Simulation summary

r2SCAN gives BaSr2CaAu [P4/mmm] an imaginary dielectric function ε2 (interband only) at 3 eV of 4.3 and an imaginary dielectric function ε2 (interband only) at 5 eV of 2.4. r2SCAN+rVV10 predicts that LaIrSb [I41md] has an average interband ε₂ between 800 and 2500 nm of 23. r2SCAN+U gives KPbNpCl6 [P-31c] a magnetization M of 0.4 μ_B/atom. r2SCAN predicts that Tb3NiGe2 [Pnma] has a formation energy of -0.9 eV atom⁻¹. r2SCAN gives Sc6MoSb2 [P-62m] an absorption cross section per unit volume of a small sphere in water from 400 to 700 nm of 15 μm²/μm³ and an absorption cross section per unit volume of a small sphere in water from 700 to 1350 nm of 4.3 μm²/μm³. r2SCAN+rVV10 gives the 189Os Mössbauer spectrum of Tb6OsI10 [P-1] an Os Mössbauer isomer shift with respect to the ¹⁸⁹Ir source of -2.91 mm/s. r2SCAN+rVV10 gives AgScSnTe3 [P21/m] a theoretical VBM–CBM gap of 0.7 eV. r2SCAN predicts that Ca2NiRhGa [Imm2] has an imaginary dielectric function ε2 (interband only) at 0.5 eV of 47, an imaginary dielectric function ε2 (interband only) at 0.75 eV of 27, an imaginary dielectric function ε2 (interband only) at 1 eV of 20, an imaginary dielectric function ε2 (interband only) at 1.25 eV of 13, an imaginary dielectric function ε2 (interband only) at 1.5 eV of 12 and an imaginary dielectric function ε2 (interband only) at 2 eV of 13. r2SCAN gives K3CaV2O8 [C2/m] an average Bader charge of K of 0.87 e, an average Bader charge of Ca of 1.63 e, an average Bader charge of V of 2.23 e and an average Bader charge of O of -1.09 e. r2SCAN gives Ba2MgPd3As4 [P-4m2] a Bader volume averaged over Ba sites of 25.0 Å³, a Bader volume averaged over Mg sites of 6.7 Å³, a Bader volume averaged over Pd sites of 20.8 Å³ and a Bader volume averaged over As sites of 24.7 Å³. r2SCAN+U shifted to the HSE06 gap gives MgMnVO4 [C2221] a static index of refraction (electronic only) of 2.15, an electronic part of the relative permittivity (εel) of 4.64, a n(589 nm) of 2.29, a birefringence in the long-wavelength limit of 0.263, a refractive-index anisotropy at 589 nm of 0.377 and an absorption threshold for vertical transitions at α = 1 μm⁻¹ of 2.68 eV. r2SCAN predicts that AgCuP2O6 [C2/c] has a distance to the convex hull of 83 meV atom⁻¹, a crystal binding energy relative to isolated atoms of 4.75 eV atom⁻¹ and a ρ of 4.22 g/cm^3.